First-principles data

Task: estimate the r2SCAN result for MnGaGe [P4/nmm] (spins alternating (110) planes).
Answer: ρ 6.725 g/cm^3 and ⟨dNN⟩ 2.519 Å